| Crystal | Functional | Form. energy w.r.t. the atom in c-Si [eV] | E_final − E_initial for the jump [eV] |
|---|---|---|---|
| Si hopping along Si³⁺-O-Si⁴⁺ at a Si(001)/SiO2 interface, model B (across 1: Si-O-Si 123°) at +3.0% strain | PET-MAD (a learned potential) | 2.91 | 0.160 |